Simulation summary

Calculations on a neutral In-on-As antisite (InAs) in As2In3Sb (No. 164) (24-atom host supercell) with mBEEF yield a density of states within about 0.4 eV of the Fermi energy of 0.450 states/eV per atom. Calculations on Ti2VAu (P4/mmm) with r2SCAN+rVV10 yield a density of states within about 0.4 eV of the Fermi energy of 1.091 states/eV per atom. Calculations on substitutional Ca on the Ir site (CaIr) in L10 IrNb (substituted fraction x = 1/16) with PBEsol yield a density of states within about 0.4 eV of the Fermi energy of 0.768 states/eV per atom. With r2SCAN+D3(BJ)-ATM, we obtain for C3N5Nb8 (No. 38) a density of states within about 0.4 eV of the Fermi energy of 0.425 states/eV per atom.